Simulation summary

compound  system  theory  remark  free-surface segregation energy from a substitutional site in bulk Ru (negative if bound) (solute at its most stable site on either fracture surface) [eV]
manganese at the (11-22)[1-100] symmetric tilt grain boundary in hcp ruthenium  1 solute atom per 0.95 nm²  r²SCAN  not checked against measurements; the host has moments that may be an artifact  -0.92